Cu-site Co (Co_Cu) (site 2 of 2) in Cu3SiTe4 in I-42m, No. 121 (on 1 of 12 sublattice sites) was studied in DFT (PBEsol), where its substitution energy equals 0.60 eV.
Si-site B (B_Si) (site 2 of 2) in PdSi3P4 in I-42m, No. 121 (on 1 of 12 sublattice sites) was studied in DFT (PBEsol), where its substitution energy equals 0.53 eV.
Within hybrid DFT (HSE06), Ge-site Ni (Ni_Ge) in beta-molybdenum digermanide in I4/mmm, No. 139 (on 1 of 18 sublattice sites) (remark: doubtful: it includes the strain energy of another functional's geometry) is found to have a substitution energy of 1.58 eV.
Co substituting for Fe (4-fold site) in H3Fe2O3Cl in R-3m (1 in 8) was studied in hybrid DFT (HSE06) (remark: doubtful: it includes the strain energy of another functional's geometry), where its substitution energy equals -0.03 eV.
O-site Si (Si_O) (site 5 of 5) in yttrium oxyorthogermanate in C2/c, No. 15 (on 1 of 20 sublattice sites) was studied in DFT (LDA) (remark: doubtful: it includes the strain energy of another functional's geometry), where its substitution energy equals 7.33 eV.
Mn-site Re (Re_Mn) (next to 6 Al and 6 Mn) in rhombohedral Al8Mn5 (on 1 of 10 sublattice sites) was studied in MACE-MPA-0 (machine-learned potential), where its substitution energy equals 0.13 eV.
Within r2SCAN+D3(BJ)-ATM, N-site C (C_N) (site 1 of 3) in Nb2HfN3 in P-6m2, No. 187 (on 1 of 24 sublattice sites) is found to have a substitution energy of 1.46 eV.
Within DFT (r2SCAN), Y at a substitutional site (Y_W) (14-fold site) in A15 tungsten (on 1 of 32 sublattice sites) (remark: doubtful) is found to have a substitution energy of 2.85 eV.
Within DFT (LDA), Ge-site Ga (Ga_Ge) (site 2 of 3) in Ge3Zr2TiO9 in P3, No. 143 (on 1 of 9 sublattice sites) (remark: doubtful: it includes the strain energy of another functional's geometry) is found to have a substitution energy of 0.83 eV.
Within MS1, P-site Te (Te_P) (4-fold site) in lithium monophosphide in P21/c, No. 14 (on 1 of 32 sublattice sites) (remark: doubtful: it includes the strain energy of another functional's geometry) is found to have a substitution energy of 1.29 eV.
Nb-site Ta (Ta_Nb) in Nb2Sr3O7 in I4/mmm, No. 139 (on 1 of 4 sublattice sites) was studied in hybrid DFT (HSE06), where its substitution energy equals -0.24 eV.
Pt-site Pd (Pd_Pt) in PtNb7 in R-3m, No. 166 (on 1 of 4 sublattice sites) was studied in DFT (r2SCAN), where its substitution energy equals 1.06 eV.